## reaction Mo((CH3)3CN)(N(CH3)2)* → Mo((CH3)3CN)* + N(CH3)2* on Mo/Si-terminated tetragonal MoSi2(110)
rev-vdW-DF2 results
stretched Mo-N bond length in the TS geometry (bond breaking): 3.04 Å
TS imaginary mode frequency with a frozen slab (absolute value): 150 1/cm
net Bader charge of the adsorbate at the transition state: -0.78 e
zero-point energy correction to the forward activation energy: -0.06 eV